{"formula": "O2* → 2 O* on EtCp-precovered Rh(211) (1.7 EtCp/nm²)", "case": "A = 1.78 nm²", "xc": "rev-vdW-DF2", "TS bond distance of the cleaving O–O bond [Å]": 1.69, "magnitude of the imaginary frequency at the transition state in the rigid-slab approximation [cm^-1]": 403, "q_Bader(ads) at the TS [e]": -0.91, "E_ZPE(TS) − E_ZPE(IS) [eV]": -0.03}